With transition-state theory on optB88-vdW//r2SCAN+rVV10, we obtain for the reaction [C2H3O2]* + Ru(cymene)(chd) → [C2H3O2]Ru(cymene)* + chd (Ru(cymene)(chd) = (1,3-cyclohexadiene)(p-cymene)ruthenium) at a full inhibitor layer of acetic acid (bound by AcOH + OH* → C2H3O2* + H2O; 3.4 per nm²), less one molecule per cell, on amorphous SiO2 with 4.1 OH per 100 Å² of surface (cell footprint 1.45 nm², gas pressure set to 10 Pa) (remark: not checked against measurements; from a constrained structure, not a true saddle; one patch of a glass that a learned potential made; the slab has a lower form; the true top may be higher; with estimated vibrations) a log10 of the surface reaction rate constant relative to the adsorbed state, k in s⁻¹, T = 250 °C of -15.7.